Calculated properties

Task: estimate the r2SCAN+rVV10 result for the ligand transfer O* + Htfac → O-H* + tfac* (tfac = trifluoroacetylacetonate), which hands tfac to a top Sn atom (originally bonded to 5 O) on clean rutile SnO<sub>2</sub>(110) surface (1.29 nm² slab cell) (remark: sensitive to the slab's thickness).
Answer: length of the O–Sn bond formed in the reaction, in the product geometry 2.09 Å and length of the H–O bond formed in the reaction, in the product geometry 0.97 Å